B19 TiPt; HSE (remark: in its own antiferromagnetic order); net moment 0.0 μB per atom
Y3Ga5O12 (Ia-3d); HSE; Debye temperature 580 K [lab value: Debye temperature = 585 K (garnet, from elastic constants)]